First-principles data

Compound, Space group, Functional, Remark, Largest long-lived d-shell local moment in the paramagnetic state [μ_B], Largest instantaneous d-shell magnetic moment [μ_B]
Au3V, I4/mmm, PBEsol+DMFT, not the ground state, 3.042, 3.278